When a neutral Zn vacancy in Ba3Mg4Zn4 [I-42m] (33-atom cell, from the pure elements) is calculated with DFT-HSE06 (remark: doubtful: it includes the strain energy of another functional's geometry), the formation enthalpy is 0.3 eV.